1. α-Al2O3 (space group R-3c), Se on O's site, net spin 1 μB at charge +3 and 0 μB at charge +2, in a metastable form at charge +3: HISS (remark: one charge is never the lowest (negative U)) configuration-coordinate difference ΔQ between the q = +3 and q = +2 equilibrium geometries 2.57 amu^½ Å, largest atom displacement on changing charge state, +3/+2 0.21 angstrom
2. HfO2 (space group Pca21), Y on Hf's site, net spin 2 μB at charge +1 and 1 μB at charge 0: DD-r2SCAN (remark: the same atoms are lower as another defect) configuration-coordinate difference ΔQ between the q = +1 and q = 0 equilibrium geometries 3.24 amu^½ Å, largest atom displacement on changing charge state, +1/0 0.15 angstrom
3. 4H-silicon carbide (space group P6_3mc, No. 186), V_C–As_Si pair, on the hexagonal site of Si and the quasi-cubic site of C, net spin 0 μB at charge +3 and 1 μB at charge +2: DD-r2SCAN (remark: the pair isn't bound at some charges) configuration-coordinate difference ΔQ between the q = +3 and q = +2 equilibrium geometries 1.87 amu^½ Å, largest atom displacement on changing charge state, +3/+2 0.20 angstrom
4. α-quartz SiO2 (space group P3221), interstitial Na, net spin 1 μB at charge 0 and 0 μB at charge -1, in a metastable form at charge -1: HSE06 (remark: one charge is never the lowest (negative U)) configuration-coordinate difference ΔQ between the q = 0 and q = -1 equilibrium geometries 7.15 amu^½ Å, largest atom displacement on changing charge state, 0/-1 1.06 angstrom
5. beta-silicon nitride (space group P6_3/m, No. 176), Si_i defect, net spin 1 μB at charge -1 and 0 μB at charge -2: HSE06 configuration-coordinate difference ΔQ between the q = -1 and q = -2 equilibrium geometries 4.29 amu^½ Å, largest atom displacement on changing charge state, -1/-2 0.41 angstrom
6. zincblende Si0.5Ge0.5 (space group F-43m, No. 216), C_i defect, an ordered alloy, net spin 1 μB at charge +1 and 0 μB at charge 0: HSE06 configuration-coordinate difference ΔQ between the q = +1 and q = 0 equilibrium geometries 1.16 amu^½ Å, largest atom displacement on changing charge state, +1/0 0.05 angstrom
7. InGaZnO4 (space group P2/m), Ag on Ga's site, with its cations ordered, net spin 1 μB at charge -1 and 0 μB at charge -2: HSE06 configuration-coordinate difference ΔQ between the q = -1 and q = -2 equilibrium geometries 3.49 amu^½ Å, largest atom displacement on changing charge state, -1/-2 0.37 angstrom
8. diamond cubic silicon, Cl_Si defect, net spin 1 μB at charge +2 and 0 μB at charge +1: HSE06 (remark: the spin is unsure; may be a broken-symmetry spin state) configuration-coordinate difference ΔQ between the q = +2 and q = +1 equilibrium geometries 1.53 amu^½ Å, largest atom displacement on changing charge state, +2/+1 0.20 angstrom